First-principles data

crystal; symmetry; system; theory; result
AlBiO2; C2/m; -; DFT-PBEsol; density of states N(E) averaged over approximately E_F ± 0.4 eV 0.138 states/eV per atom
Ta₂YLuO₈; No. 3; -; vdW-DF-cx; m_h* (harmonic average over directions) 1.920 m0
AlHf₂O; No. 194; -; DFT (r2SCAN); "phonon contribution to the basal-plane electrical resistivity at 300 K 43.14 μΩ cm; ρ_c (phonon-limited, 300 K) 75.60 μΩ cm; EPC constant λ 0.529; electron mean free path (EMFP) at 300 K 3.981 nm"
InGaSTe; Pm; -1% biaxial strain in the (001) plane; DSH; theoretical band-gap energy 1.30 eV